DFT results

cubic strontium stannate (space group Pm-3m), ε_biax = +1.5% in the (111) plane by GLLB-SC → mean electron effective mass 0.25 electron masses
carbon dioxide (CO2) (space group Cmce), P = 0.5 GPa by rVV10 → mean electron effective mass 0.72 electron masses
Li6TaBiO8 (space group Fmm2) by PBEsol → mean electron effective mass 0.96 electron masses
Cs4CdSc2Cl12 (space group R-3m) by MS0 (remark: doubtful) → mean electron effective mass 2.93 electron masses
C18H10Cl2O2S2 (space group P-1), uniaxial [100] strain of -2.4% by LDA (remark: doubtful) → mean electron effective mass 7.31 electron masses
Al2SiO5 (space group Pnnm) by r²SCAN → mean electron effective mass 0.46 electron masses
Cu4Al2InBS8 (space group C2) by r²SCAN → mean electron effective mass 0.25 electron masses
Ca8BiSbTe4Br2 (space group C222) by HSE06 (remark: doubtful) → mean electron effective mass 0.34 electron masses
AlGaTeSSe (space group Pc), +1.12% shear, axes [100] and [010] by PBEsol (remark: doubtful: the result may have an error that comes from the set-up or the analysis) → mean electron effective mass 1.25 electron masses
Li2CdSTe (space group P3m1) by r²SCAN → mean electron effective mass 0.20 electron masses
Zn4HgSeTe4 (space group P1), ε_biax = +2.4% in the (001) plane by vdW-DF-cx → mean electron effective mass 0.06 electron masses
MgHF (space group Pmn2_1) by PBEsol → mean electron effective mass 0.75 electron masses
CdTiN2 (space group I-42d) by LDA → mean electron effective mass 0.65 electron masses
M-Nb2O5 (space group I4/mmm), +2% uniaxial strain along [110] by MGGAC → mean electron effective mass 0.62 electron masses [experiment: unstrained Nb2O5 (phase not stated): electron mass = 3 m_e (density-of-states)]
Sr2ScTaO6 (space group P4/mmm), using the Ba2ScTaO6 cell parameters by r²SCAN (remark: doubtful) → mean electron effective mass 0.48 electron masses
carbon disulfide (CS2) (space group P4_2/mnm) by r2SCAN+D3(BJ) (remark: doubtful) → mean electron effective mass 1.51 electron masses
C2N2S2Se (space group Pnma), ε_biax = +3.6% in the (001) plane by rVV10 (remark: doubtful) → mean electron effective mass 0.81 electron masses
Ba2CdGe2O7 (space group P-421m), on the lattice of Ba2CuGe2O7 by r²SCAN → mean electron effective mass 0.40 electron masses
Zn2Cd3S3Se2 (space group R3m) by r²SCAN → mean electron effective mass 0.14 electron masses
SiCl3 (space group R-3), ε_biax = -1.6% in the (0001) plane by optB88-vdW (remark: doubtful) → mean electron effective mass 1.37 electron masses
LiZnBN2 (space group I-4m2) by r2SCAN+rVV10 → mean electron effective mass 0.43 electron masses
wolframite-type GaTaO4 (space group P2/c) by PBEsol → mean electron effective mass 0.90 electron masses
C20H8N2S4 (space group P2_1), P = 3 GPa by rev-vdW-DF2 → mean electron effective mass 6.49 electron masses
C2As2F12N2Te4 (space group P21/c) by rVV10 (remark: doubtful) → mean electron effective mass 1.91 electron masses